[r2SCAN meta-GGA] amorphous In81Zn11Sn8 oxide (remark: a learned potential made the glass): static dielectric constant = 16.6
[r2SCAN meta-GGA] amorphous Ge35As30Se35 (remark: a learned potential made the glass): static dielectric constant = 14.3
[r2SCAN meta-GGA] amorphous Ge35As17Te48 (at.%) (remark: a learned potential made the glass): static dielectric constant = 21.9
[r2SCAN meta-GGA] amorphous Si34Nb33Ta28Pb5 oxide (remark: a learned potential made the glass): static dielectric constant = 12.3